DFT results

Within GGA-PBEsol, Cd2Sn2Hg4Te7S [I4/mmm, no. 139] is found to have an energy of formation of -0.16 eV/atom.

HfTiSi2 [Pmc21] was studied in GGA-PBE, where its energy of formation equals -0.76 eV/atom.

PtRhCo4Ni2Al8 [I4/mmm] was studied in MACE-MPA-0 (machine-learned potential), where its energy of formation equals -0.72 eV/atom.

PtZnSn2 [P-3m1, no. 164] was studied in PET-MAD-S 1.6 (machine-learned potential), where its energy of formation equals -0.34 eV/atom.

NaLiTa2O6 [R3] was studied in GGA-PBEsol, where its energy of formation equals -2.73 eV/atom.

InGa5As6 [Cm, no. 8] was studied in r²SCAN+D3(BJ) (remark: doubtful: it includes the strain energy of another functional's geometry), where its energy of formation equals -0.40 eV/atom.

Within LDA, Ge2Sb2Te5 [Cm, no. 8] (remark: doubtful: it includes the strain energy of another functional's geometry) is found to have an energy of formation of -0.03 eV/atom. As measured, Ge2Sb2Te5 (layered tetradymite-like, P-3m1) has a formation enthalpy of -96.16 kJ/mol (298 K, silver-saturated, extrapolated from 455-505 K, EMF of galvanic cells).

Within PBE+D3(BJ), Bi2Sb2SSe5 [C2/m, no. 12] is found to have an energy of formation of -0.35 eV/atom.